First-principles data

[r2SCAN+rVV10] Fe2P-type Pd2Ge, Ag_{Pd} center (11-fold site), 8.33% Ag doping: density of states N(E) averaged over approximately EF ± 0.4 eV = 0.186 states/eV per atom
[mBEEF] Co2GaGe2 (P-3m1), neutral Ga interstitial, 30-atom cell: density of states N(E) averaged over approximately EF ± 0.4 eV = 0.359 states/eV per atom
[r2SCAN+D3(BJ)-ATM] HfTiN (P3m1, trigonal): density of states N(E) averaged over approximately EF ± 0.4 eV = 0.685 states/eV per atom
[BEEF-vdW] B19 TiPd, Cu_{Pd} center, substituted fraction x = 1/16: density of states N(E) averaged over approximately EF ± 0.4 eV = 1.299 states/eV per atom